First-principles data

alpha-SnO (space group P4/nmm), C substituting for O, 1 in 16 | optB86b-vdW (remark: doubtful: the average over energy may be far from the value at the Fermi level itself, and can even change the other way) | density of states within about 0.4 eV of the Fermi level: 0.119 states/eV per atom
hexagonal BaAuGe (space group P6_3/mmc) | r2SCAN+SOC | density of states within about 0.4 eV of the Fermi level: 0.671 states/eV per atom
rhombohedral Mg2BiN (11-20) (space group R-3m), 8.2 Å thick | DFT-PBEsol | surface energy: 1.23 J/m²
tetragonal Mg6ZnO7 (space group I4/mmm) | DFT-PBEsol | bulk modulus: 165 GPa
monoclinic Mg2GaAl2 (space group P2/m) | DFT (LDA) (remark: doubtful: it includes the strain energy of another functional's geometry) | formation energy: -0.03 eV per atom
rhombohedral Rb4PbBr6 (space group R-3c), neutral bromine-site vacancy (V_{Br}), vs. pure elements, 44 atoms/cell | DFT-HSE06 (remark: doubtful: it includes the strain energy of another functional's geometry) | formation energy: 3.22 eV
tetragonal Pd9AgSn2 (space group P4/mmm), cobalt replacing palladium (Co_{Pd}) (site 2 of 4), 1 out of 18 | optB88-vdW (remark: doubtful: it includes the strain energy of another functional's geometry) | substitution energy: 1.09 eV
monoclinic Rh2AsBi (space group P2_1/c) | r2SCAN+SOC | volume: 18.6 Å³ per atom
cubic RhZnSb (space group F-43m), neutral zinc-site vacancy (V_{Zn}), vs. pure elements, 24 atoms/cell | optB88-vdW (remark: doubtful: it includes the strain energy of another functional's geometry) | formation energy: 0.81 eV
tetragonal Pd6Pt2Zn3Cd (space group I4mm) | DFT-r2SCAN | formation energy: -0.39 eV per atom
tetragonal SrGeN2 (space group I-42d) | PET-OMat-S (machine-learned potential) | shear modulus (Hill average): 48.64 GPa | Young's modulus (Hill average): 126.0 GPa | elastic constant C11: 240.4 GPa | elastic constant C12: 62.85 GPa | elastic constant C13: 78.17 GPa | elastic constant C33: 95.66 GPa
hexagonal Hf6PtP2 (10-10) (space group P-62m), 12.7 Å thick | MS-B86bl | density of states within about 0.2 eV of the Fermi level: 0.869 states/eV per atom
orthorhombic MnAg3Pt5 (space group Imm2) | PET-OMat-S (machine-learned potential) | transverse speed of sound in a polycrystal: 1.788 km/s | elastic Debye temperature: 237.5 K
monoclinic ordered Ta2.5Nb1.5N3 (space group C2/m) | DFT-PBEsol | density of states within about 0.4 eV of the Fermi level: 0.352 states/eV per atom | shear modulus (Hill average): 156.4 GPa | Young's modulus (Hill average): 403.7 GPa | highest zone-centre vibration of the computed cell: 634.5 cm⁻¹ | energy of mixing from Nb4N3 and Ta4N3 in the I4/mmm structure: 0.333 meV/atom | Poisson's ratio (Hill average): 0.290
monoclinic PbSbO2I (010) (space group P2_1/m), 10.6 Å thick | MS0 | ionization potential: 5.52 eV
Hf2TiSSe5 (space group P3m1), Br substituting for S, 1 in 4 | r2SCAN+D3(BJ) | lattice constant a: 3.666 Å | lattice constant c: 18.39 Å | mean distance from the doped site to its 3 nearest neighbours: 2.777 Å | change in volume per atom: 0.517 %
orthorhombic La2NiCuSi4 (space group Amm2), neutral silicon antisite on the nickel site (Si_{Ni}), vs. pure elements, 32 atoms/cell | r2SCAN+rVV10 | formation energy: 1.49 eV
monoclinic Ni6Co5Pt (space group Pm) | DFT-r2SCAN | density: 10.50 g/cm³ | mean distance to the nearest neighbour: 2.440 Å | lattice constant a: 6.109 Å | lattice constant b: 2.512 Å | lattice constant c: 8.677 Å | β of the conventional cell: 90.19 °
orthorhombic Ti2ZnGe3 (010) (space group Amm2), 9.1 Å thick | DFT-r2SCAN | computed band gap: 0.00 eV
Hf4Se, (100)-oriented film, ca. 8 Å thick, outermost hafnium exchanged for titanium | DFT (LDA) | net magnetic moment: 0.15 μB per atom
monoclinic LaSeO3F (space group P2_1/m) | SevenNet-l3i5+D3(BJ) (machine-learned potential) | formation energy: -2.43 eV per atom
Pt2NiGa (space group P4/mmm), neutral Pt-on-Ga antisite, 32-atom cell, from the pure elements | DFT-PBEsol | formation energy: 1.97 eV
hexagonal UCo4B (space group P6/mmm), sulfur replacing boron (S_{B}), x_S = 16.7% | DFT-PBEsol (remark: doubtful) | density of states within about 0.4 eV of the Fermi level: 1.259 states/eV per atom | spin polarisation near the Fermi level: -34.27 % | net spin moment of the cell: 4.232 μB | largest spin moment on one atom: 1.121 μB
LaZn2GaAl (space group Imm2), (100) surface, 10.5 Å film | DFT-PBEsol | density of states within about 0.2 eV of the Fermi level: 0.582 states/eV per atom